r2SCAN-D4/SMD//B3LYP-D4 predicts that the aqueous cleavage of the Si-Ge bond of Si(GeH3)2(OH)-GeH3 (a cluster model of SiGe) by HF with H3O⁺ (3 further explicit waters, etchant at 1 mol/L, its parts already together, associative path) (remark: this method missed its lab check; in ωB97M-V/SMD it lies below a neighboring minimum, so is no barrier from that side) has a Gibbs free energy change at 25 °C from the separated reactants to the third transition state (2 H transfers) of 74.1 kJ/mol.
ωB97M-V/SMD//B3LYP-D4 predicts that the aqueous-phase oxidation of Si(OH)-Si at its Si-Si bond (corner site, H-passivated Si10 cluster, (111) model) by H2O2 with NH3 (+3 explicit H2O, [preassociated etchant] = 1 M, stepwise oxidation) (remark: this method missed its lab check; no saddle was found, so a constrained structure stands in for it) has a Gibbs energy of the third transition state relative to the separated reactants (Si-O forms, O-O breaks and H transfer, 25 °C) of 59.3 kJ/mol.
PBE0-D3(BJ)/SMD//B3LYP-D4 gives the H3PO4-assisted hydrolysis of the Si–Si bond in the silicon cluster model SiH2F-SiH3 in aqueous solution (associative attack at 1 molar etchant, with 3 more water molecules included explicitly) (remark: this method missed its lab check; in ωB97M-V/SMD it lies below a neighboring minimum, so is no barrier from that side) a Gibbs free energy change at 25 °C from the separated reactants to the third transition state (2 H transfers) of 84.0 kJ/mol.
ωB97M-V/SMD//B3LYP-D4 predicts that Si-N bond breaking by 2 HF (aqueous, Si3N4 cluster model Si(NHSiH3)(NH2)2-NH2) (associative reaction path, 1 M etchant as a preformed complex, 3 added explicit waters) (remark: this method missed its lab check) has a ΔG(TS3) vs. separated reactants (Si–O formation, H transfer, 25 °C) of -38.9 kJ/mol, a G_rel of the 4th intermediate (adduct, 25 °C, separated reactants as reference) of -64.8 kJ/mol, a ΔG of the fifth intermediate (adduct) vs. separated reactants at 25 °C of -57.2 kJ/mol, a Gibbs free energy change at 25 °C from the separated reactants to transition state 4 (H-transfer step) of -46.9 kJ/mol, a Gibbs free energy of intermediate 6 (adduct) relative to the separated reactants at 25 °C of -119.4 kJ/mol and a Gibbs energy at 25 °C of the fifth transition state, in which the silicon–nitrogen bond breaks, measured from the separate reactants of -85.8 kJ/mol.
PBE0-D3(BJ)/SMD//B3LYP-D4 gives the Si-Si bond scission of the silicon model cluster Si(OH)3-Si(OH)3 by F⁻ in water (associative attack at 1 molar etchant, with 3 more water molecules included explicitly) (remark: this method missed its lab check; in ωB97M-V/SMD it lies below a neighboring minimum, so is no barrier from that side) a ΔG(separated reactants → H-transfer TS3) at 25 °C of 34.6 kJ/mol.
ωB97M-V/C-PCM//B3LYP-D4 predicts that scission of the Hf–O linkage in Hf(OH)3–OZr(OH)3 (cluster representing doped or mixed HfO2) by H2O2 in water, with no O–O cleavage of the etchant (pathway with the entering group first bound to the metal, at 1 M etchant with 3 more explicit waters) (remark: this method missed its lab check; in ωB97M-V/SMD it lies below a neighboring minimum, so is no barrier from that side; includes the metal's uptake of water; the metal may hold too few waters; forms with a further bridge, which can be much lower, were left out) has a ΔG(separated reactants → H-transfer TS3) at 25 °C of -159.8 kJ/mol.
ωB97M-V/SMD//B3LYP-D4 predicts that Si–H bond breaking in the native-oxide-on-silicon model Si(OSiH3)(SiH3)2–H by the OH⁻ anion and N(CH3)4⁺ cation in aqueous solution (associative reaction path, 1 M etchant as a preformed complex, 3 added explicit waters) (remark: this method missed its lab check; in ωB97M-V/SMD it lies below a neighboring minimum, so is no barrier from that side) has a ΔG(separated reactants → H-transfer TS3) at 25 °C of 15.7 kJ/mol.